Simulation summary

* TiTa2N in P4/nmm: r2SCAN meta-GGA density 12.45 g/cm3, mean NN distance 2.220 Å, lattice parameter a 3.159 Å, cell parameter along the c axis 11.33 Å, average Ta-site bond length (first coordination sphere) 2.902 Å